Computed values

| compound | space group | method | remark | calculated band gap [eV] |
|---|---|---|---|---|
| monoclinic C4H14Cl2NO8Sm | P21, monoclinic | r²SCAN+rVV10 | 4f levels left out | 5.43 |
| BaZnB2O5 | C2 | GW (G₀W₀@r²SCAN) | - | 6.55 |
| orthorhombic Fe2RhCu | Cmmm, orthorhombic | hybrid DFT (HSE06) | - | 0.00 |
| orthorhombic La3Ga4Ge4 | Immm, orthorhombic | DFT (r2SCAN) | - | 0.00 |
| monoclinic KGaP2O7 | P21/c, monoclinic | hybrid DFT (HSE06) | - | 6.69 |
| orthorhombic Ba4ZnIr2O10 | Cmc21, orthorhombic | hybrid DFT (HSE06) | - | 1.09 |
| triclinic NaCu2U2S6 | P-1, triclinic | DFT (r2SCAN) | - | 0.09 |
| monoclinic C8H10Cl2N6Zn | C2/c, monoclinic | hybrid DFT (HSE06) | - | 3.93 |
| rhombohedral Y2Ru3Pd | R-3m, rhombohedral | hybrid DFT (HSE06) | - | 0.00 |
| monoclinic Ag3PoF7 | Cm, monoclinic | hybrid DFT (HSE06) | - | 3.95 |
| triclinic C7H20ClO2PSi2 | P-1, triclinic | hybrid DFT (HSE06) | - | 7.13 |
| HoMnTeO6 | C2/c | hybrid DFT (HSE06) | 4f levels left out | 3.18 |
| Tl2HgPuCl6 | R3 | hybrid DFT (HSE06) | - | 1.70 |
| trigonal CsCdCrCl6 | P312, trigonal | hybrid DFT (HSE06) | - | 4.20 |
| SrAg2NpBr8 | P-1 | hybrid DFT (HSE06) | - | 2.05 |
| tetragonal CsK2TaO4 | I-42m, tetragonal | DFT (r2SCAN) | - | 4.43 |